DFT results

crystal; space group; theory; result
rhombohedral CuGeSbSe; R3m; PBEsol; density of states within about 0.2 eV of the Fermi level 0.133 states/eV per atom
AuSnBi; I4mm; r²SCAN+rVV10; formation energy 0.09 eV/atom